Calculated properties

Within MACE-MPA-0 (machine-learned potential), MgAg4Sn in F-43m (remark: without LO-TO splitting) is found to have a top optical phonon of 216 cm⁻¹.

Heusler MnCo2Si in Fm-3m was studied in WC, where its density of states within about 0.2 eV of the Fermi level equals 0.299 states/eV per atom, its mean Fermi velocity equals 5.180 10⁵ m/s, its spin polarisation near the Fermi level equals 99.96 % and its largest spin moment on one atom equals 3.216 μB. Measurements on it find an ordered moment of 3.6 μB (L21, for Mn).

Mo4Se3S5 in Cm (under biaxial strain of -2.4% in the (100) plane) was studied in GFN1-xTB (tight binding) (remark: doubtful: it relaxed to a cell whose proportions differ from the given one's by over 8%), where its volume equals 18 Å³ per atom.

Pb2Hg2Se3Te in Pm was studied in r²SCAN (remark: doubtful: it includes the strain energy of another functional's geometry), where its energy of formation equals -0.4 eV per atom.

Within GGA-PBEsol, B4P2AsSb in Pmm2 (remark: doubtful) is found to have a static permittivity of 11.

YCoSn in Pnma was studied in GGA-PBE, where its energy of formation equals -0.5 eV per atom.

Li8PbO6 in R-3 (-0.8% uniaxial strain along [0001]) was studied in GGA-PBEsol, where its mean transverse strain equals 0.187 %.

VWCN in Pmm2 was studied in SevenNet-l3i5 (machine-learned potential), where its lowest optical phonon at the zone centre (negative if imaginary) equals 143.3 cm⁻¹.